First-principles data

We ran r²SCAN on RuGd6Si2S14 (P3) and found that its mean atomic volume is 21.0 Å^3/atom.